Calculated properties

Nb2 cluster adsorbed on the clean (-111) surface of monoclinic HfO₂, best structure from the search, no reaction with the substrate; rev-vdW-DF2 (remark: the same calculation in r2SCAN+rVV10 missed its lab check); E_form per atom (vs. bulk metal): 2.84 eV